Calculated properties

Within r²SCAN+rVV10, hexagonal GeSb2Te4 (R-3m, no. 166) is found to have a magnetic moment per atom of 0.00 μB per atom.
Within an optimally tuned hybrid (PBE-based), In2TeS (P3m1, no. 156) is found to have an optimally tuned short-range exact-exchange fraction of 37.7 % and a spread Ω of the Wannier function used in the optimal tuning of 4.93 Å².
Nb21S8 (I4/m, no. 87) was studied in r2SCAN meta-GGA, where its K0 equals 192 GPa.
IrYNaO4 (Pnma, no. 62) was studied in r2SCAN meta-GGA, where its shear modulus G equals 68 GPa and its modulus of elasticity equals 179 GPa.
CuPtZr4 (I422, no. 97) was studied in DFT (PBEsol), where its cell volume per atom equals 19.0 A^3/atom.
Within r2SCAN meta-GGA, Ga5Ni3La2 (Ibam, no. 72) (remark: the magnetic order is undecided) is found to have a largest local moment of 0.25 μB, a magnetization of 0.02 T, a modulus of the electron spin polarization P(EF) of 5 % and an energy of the lowest non-ferromagnetic order relative to the ferromagnetic state of 0.0 meV per magnetic atom.
Cd2RhCe (Cmcm, no. 63) was studied in r2SCAN meta-GGA, where its cell volume per atom equals 22.2 A^3/atom.
Within r²SCAN+rVV10, Rh3SrGe2(10-11) (P6/mmm, no. 191) is found to have a surface energy σ of 1.78 J m⁻².
Sc4GeTe3 (Cmmm, no. 65) was studied in r²SCAN+rVV10, where its elongation of the crystal's equilibrium form equals 1.05, its flatness of the equilibrium crystal shape equals 1.012, its Wulff area ratio A_{hkl}/A_total for the dominant form equals 67 %, its average surface energy γ_avg of the Wulff particle equals 0.66 J m⁻², its E_f of a 5 nm nanoparticle equals -1.141 eV atom⁻¹ and its degree of sphericity of the equilibrium crystal habit equals 0.81.
Ho2C2Se(1 0 1) (C2/c, no. 15) was studied in r2SCAN meta-GGA, where its work function Φ equals 2.86 eV.
Within r²SCAN+rVV10, HfBaSe3(0 1 0) (P-1, no. 2) is found to have a surface energy σ of 0.36 J m⁻².
triple perovskite Nb2CoBa3O9(10-11) was studied in r2SCAN meta-GGA, where its surface energy σ equals 1.11 J m⁻².